DFT results

InGaZnO₄ (amorphous), O atom (bonded to 1 In and 3 Zn; 2.77 Å from the defect) at an O vacancy holding two H (charge 0; as one H on metal and a hydroxyl; the missing O was bonded to 3 In; nearest metals In at 2.0 Å, In at 2.1 Å, In at 2.3 Å, Zn at 3.0 Å and Zn at 3.2 Å) / r2SCAN meta-GGA (remark: not checked against measurements; a learned potential made the glass; it may ionize in a larger cell; includes a lasting rearrangement of the glass; with the core hole its sign may differ) / initial-state O 1s binding-energy shift (relative to its element's mean in the defect-free film): 0.04 eV / initial-state O 1s binding-energy shift (relative to the same atom without the defect): -0.16 eV
silicon-I, Pt substitutional adjacent to a Zn substitutional (Pt(Si)–Zn(Si)), overall spin moment 0 μB when the defect charge is 0, 1 μB when it is -1 / DD-r2SCAN + one-dimensional multiphonon theory with HSE06 coupling (remark: from an extrapolated curve; such values missed their lab check badly, and real capture can be far faster) / direct multiphonon capture cross-section at 300 K (electron capture at charge 0): 1.3e-15 cm²
clean (111) facet of Cu, tetrakis(dimethylamido)hafnium adsorbed on a full inhibitor layer of iodoethane (bound by EtI → C2H5* + I*; 2.7 per nm²), less one molecule per cell,, 1.48 nm² surface unit cell, gas-phase pressure of 10 Pa / transition-state theory on rev-vdW-DF2//r2SCAN+rVV10 (remark: not checked against measurements; with estimated vibrations) / log10 of the equilibrium fractional coverage by the intact molecule, ignoring reactions (250 °C): -7.3
gas-phase reaction Ta(NtBu)(NEt2)3 + H2O → Ta(NtBu)(NEt2)2(OH) + HNEt2 / r2SCAN-D4//PBE0-D3(BJ) (remark: not checked against measurements) / reaction enthalpy at 298 K: -55.3 kJ/mol
gas-phase ion-pair formation e⁻ + Se(vinyl)Cl → SeCl⁻ + C2H3⁺ + e⁻ / B2GP-PLYP-D3(BJ)//ωB97X-D3(BJ) (remark: not checked against measurements) / thermochemical threshold energy at 0 K: 9.23 eV
clean m-ZrO₂(-111), surface Zr atom (bonded to 6 O, and to Cl of the adsorbate; 1.3 Å below the adsorbate-free surface's top heavy atom; one of 4 alike) beside reacted Si2Cl6 (split into Cl4Si2 (on O and Zr) and 2 × Cl (on Zr)), θ = 0.75 nm⁻² / HSE06 ΔSCF on r2SCAN+rVV10 geometries (remark: its lab check passed, but had no case like this; other products may be lower; less sure for a transition metal in a compound) / core-level Zr 3d5/2 binding-energy shift (relative to the substrate's own line): -0.01 eV
the reaction AlI3* + NiCl2* → AlClI3* + NiCl* on Al/Ni-terminated NiAl(110) / r2SCAN+rVV10//rev-vdW-DF2 (remark: the same calculation in rev-vdW-DF2 missed its lab check; close to its periodic image, so may depend on the cell's size; only an estimate, as no saddle converged; further bonds break past the saddle) / activation barrier from the separately adsorbed reactants: 0.26 eV
the aqueous cleavage of the Si-Ge bond of SiH2(GeH3)-GeH3 (a cluster model of SiGe) by HF2⁻, 3 further explicit waters, etchant at 1 mol/L, associative path / ωB97M-V/SMD//B3LYP-D4 (remark: this method missed its lab check) / electronic energy of the reactant complex relative to the separated reactants: -23.7 kJ/mol / electronic energy of the first transition state relative to the separated reactants (Si-F forms): 2.8 kJ/mol / electronic energy of the first intermediate relative to the separated reactants (adduct): 0.9 kJ/mol / electronic energy of the second intermediate relative to the separated reactants (with the bond broken and a new group on the center): 21.8 kJ/mol / electronic energy of the third transition state relative to the separated reactants (Si-F forms and H transfer): 23.5 kJ/mol / electronic energy of the third intermediate relative to the separated reactants (with the bond broken and a new group on the center): 12.2 kJ/mol